HfSTe, vanadium on the Hf site in a sheet, 25% V-doped, at an in-plane biaxial strain of +2% / HSEsol (remark: doubtful: the moment doesn't fit the electron count, so bands are partly filled on this k-mesh) / theoretical largest Eg near the Fermi energy 0.738 eV / theoretical energy separation between the highest filled and lowest empty states 0.000 eV / total magnetization of the cell 2 μB / largest atomic spin magnetic moment 2.216 μB